With B2GP-PLYP-D3(BJ)//ωB97X-D3(BJ), we obtain for the gas-phase dissociation Ru(allyl)(CO)3 → Ru(CO)3 + allyl (remark: not checked against measurements) a BDE at 0 K of 2.66 eV.
With B2GP-PLYP-D3(BJ)//ωB97X-D3(BJ), we obtain for the gas-phase dissociation AlMe2(NHMe) → AlMe2 + NHMe (remark: not checked against measurements) a BDE at 0 K of 4.33 eV.
With PBE0-D3(BJ)//ωB97X-D3(BJ), we obtain for the reaction SiH3(NCO)(g) → SiH3(g) + NCO(g) (remark: not checked against measurements) a BDE at 0 K of 4.85 eV.
With B2GP-PLYP-D3(BJ)//ωB97X-D3(BJ), we obtain for the reaction CoO(OH)(g) → CoO(g) + OH(g) (remark: not checked against measurements; spin-contaminated) a BDE at 0 K of 4.57 eV.
With PBE0-D3(BJ)//ωB97X-D3(BJ), we obtain for the reaction LaCl2(SH)(g) → LaCl2(g) + SH(g) (remark: not checked against measurements) a BDE at 0 K of 3.93 eV.
Calculations on the gas-phase dissociation ZnEt(NCO) → ZnEt + NCO with B2GP-PLYP-D3(BJ)//ωB97X-D3(BJ) (remark: not checked against measurements) yield a BDE at 0 K of 4.66 eV.
Calculations on the gas-phase dissociation AlMe(O2CH) → AlMe + O2CH with CCSD(T)//ωB97X-D3(BJ) (remark: not checked against measurements) yield a BDE at 0 K of 4.29 eV.
Calculations on the reaction InCl2(AsH3)(g) → InCl2(g) + AsH3(g) with PBE0-D3(BJ)//ωB97X-D3(BJ) (remark: not checked against measurements) yield a BDE at 0 K of 0.38 eV.
Calculations on the gas-phase dissociation SiMe3(NHtBu) → SiMe3 + NHtBu with ωB97M-V//ωB97X-D3(BJ) (remark: not checked against measurements) yield a BDE at 0 K of 4.45 eV.
With r²SCAN-D4//ωB97X-D3(BJ), we obtain for the gas-phase dissociation SnMe3(OCH2CF3) → SnMe3 + OCH2CF3 (remark: not checked against measurements) a BDE at 0 K of 3.53 eV.
With B2GP-PLYP-D3(BJ)//ωB97X-D3(BJ), we obtain for the unimolecular decomposition of SnF2(NH2)2(g) to SnF(NH2)2(g) and F(g) (remark: not checked against measurements) a BDE at 0 K of 4.83 eV.
Calculations on the unimolecular decomposition of SnCl4(NH3)(g) to SnCl3(NH3)(g) and Cl(g) with B2GP-PLYP-D3(BJ)//ωB97X-D3(BJ) (remark: not checked against measurements) yield a BDE at 0 K of 3.34 eV.
With r²SCAN-D4//ωB97X-D3(BJ), we obtain for the gas-phase dissociation MoCpCl(CO)2 → MoCp(CO)2 + Cl (remark: not checked against measurements; a ground state's spin is unsure) a BDE at 0 K of 3.99 eV.
Calculations on the gas-phase dissociation TaMe2 → TaMe + CH3 with r²SCAN-D4//ωB97X-D3(BJ) (remark: not checked against measurements) yield a BDE at 0 K of 3.23 eV.
Calculations on the gas-phase dissociation Re(OH)4 → Re(OH)3 + OH with CCSD(T)//ωB97X-D3(BJ) (remark: not checked against measurements) yield a BDE at 0 K of 3.45 eV.
With ωB97M-V//ωB97X-D3(BJ), we obtain for the Ir + O2CH dissociation channel of the isolated Ir(O2CH) molecule (remark: not checked against measurements; a ground state's spin is unsure) a BDE at 0 K of 3.31 eV.
Calculations on the dissociation of gaseous NbO into Nb and O atoms with CCSD(T)//ωB97X-D3(BJ) (remark: not checked against measurements; some of this molecule's thresholds have a large triples correction) yield a BDE at 0 K of 7.75 eV.
Calculations on the gas-phase dissociation RuCp(SiH3)(CO)2 → RuCp(CO)2 + SiH3 with r²SCAN-D4//ωB97X-D3(BJ) (remark: not checked against measurements) yield a BDE at 0 K of 2.96 eV.
With PBE0-D3(BJ)//ωB97X-D3(BJ), we obtain for the gas-phase dissociation Fe(C4H6) → Fe + 1,3-C4H6 (ligand: butadiene) (remark: not checked against measurements) a BDE at 0 K of 1.18 eV.
Calculations on the unimolecular decomposition of HfFCl(g) to HfF(g) and Cl(g) with B2GP-PLYP-D3(BJ)//ωB97X-D3(BJ) (remark: not checked against measurements) yield a BDE at 0 K of 5.06 eV.
Calculations on the unimolecular decomposition of SnH2(AsH3)(g) to SnH(AsH3)(g) and H(g) with CCSD(T)//ωB97X-D3(BJ) (remark: not checked against measurements) yield a BDE at 0 K of 2.68 eV.
Calculations on the gas-phase dissociation TaCl(OEt) → Ta(OEt) + Cl with r²SCAN-D4//ωB97X-D3(BJ) (remark: not checked against measurements; a ground state's spin is unsure) yield a BDE at 0 K of 5.71 eV.
With PBE0-D3(BJ)//ωB97X-D3(BJ), we obtain for the unimolecular decomposition of CCl3Br(g) to CCl2Br(g) and Cl(g) (remark: not checked against measurements) a BDE at 0 K of 2.78 eV.
Calculations on the gas-phase dissociation MgH(iPr) → MgH + iPr with r²SCAN-D4//ωB97X-D3(BJ) (remark: not checked against measurements) yield a BDE at 0 K of 1.82 eV.
Calculations on the gas-phase dissociation Hdmae → dmae + H (parent molecule: 2-dimethylaminoethanol, dmae: 2-dimethylaminoethoxyl radical) with CCSD(T)//ωB97X-D3(BJ) (remark: not checked against measurements) yield a BDE at 0 K of 4.50 eV.
With B2GP-PLYP-D3(BJ)//ωB97X-D3(BJ), we obtain for the gas-phase dissociation BeMe → Be + CH3 (remark: not checked against measurements) a BDE at 0 K of 2.23 eV.
Calculations on the gas-phase dissociation SiMe3(NHMe) → SiMe3 + NHMe with CCSD(T)//ωB97X-D3(BJ) (remark: not checked against measurements) yield a BDE at 0 K of 4.38 eV.
Calculations on the gas-phase dissociation tBu → Me2C=CH2 + H (parent molecule: tert-butyl radical) with ωB97M-V//ωB97X-D3(BJ) (remark: not checked against measurements) yield a BDE at 0 K of 1.52 eV.
Calculations on the gas-phase dissociation MoCl4Br → MoCl4 + Br with ωB97M-V//ωB97X-D3(BJ) (remark: not checked against measurements) yield a BDE at 0 K of 1.00 eV.
With ωB97M-V//ωB97X-D3(BJ), we obtain for the unimolecular decomposition of ZnH(SH)(g) to Zn(SH)(g) and H(g) (remark: not checked against measurements) a BDE at 0 K of 3.37 eV.
Calculations on the gas-phase dissociation AsH2(OiPr) → AsH2 + OiPr with r²SCAN-D4//ωB97X-D3(BJ) (remark: not checked against measurements) yield a BDE at 0 K of 2.64 eV.
With CCSD(T)//ωB97X-D3(BJ), we obtain for the gas-phase dissociation AsH2(iPr) → AsH(iPr) + H (remark: not checked against measurements) a BDE at 0 K of 3.10 eV.